Calculated properties

chalcostibite CuSbS2 in Pnma, -2.4% biaxial strain in the (001) plane; r²SCAN; calculated smallest direct gap: 1.123 eV; vs experiment: unstrained CuSbS2 (Pnma): smallest direct gap 1.6 eV (300 K, optical absorption)